Computed values

| Formula | Symmetry | Case | Functional | Density of states within about 0.4 eV of the Fermi level [states/eV per atom] |
|---|---|---|---|---|
| ZrMoN₂ (zirconium molybdenum nitride) | P6̄m2 | neutral missing zirconium atom (VZr), 36-atom cell | LDA | 0.292 |